Simulation summary

Crystal  Space group  System  Theory  Remark  Surface energy [J m⁻²]
rutile SnO2  P42/mnm  (001) surface, 4.9 Å film  rigid-ion Morse (force field)  -  2.68
tetragonal niobium arsenide(100) surface  I41md  6.9 Å film  rev-vdW-DF2  doubtful: it includes the strain energy of another functional's geometry  2.40
orthorhombic SnAg2BaSe4(010) surface  I222  7.4 Å film  AM05  doubtful: it includes the strain energy of another functional's geometry  0.21
rhombohedral ordered Cd0.4Zn0.6S0.8Se0.2(11-20) surface  R3m  6.0 Å film  PET-OMat-S+D3(BJ) (machine-learned potential)  -  0.56
trigonal InAgAu3(11-20) surface  P3m1  9.2 Å film  DFT-LDA  doubtful: it includes the strain energy of another functional's geometry  1.07
tetragonal ZnCd2Se3(100) surface  I-4m2  6.4 Å film  TPSS  doubtful: it includes the strain energy of another functional's geometry  0.29
cubic ruthenium(001) surface  Fm-3m  7.5 Å film  CHGNet 0.3.0 (machine-learned potential)  -  1.99
monoclinic Al5Cu3Ni2(010) surface  Cm  6.0 Å film  r2SCAN meta-GGA  -  1.69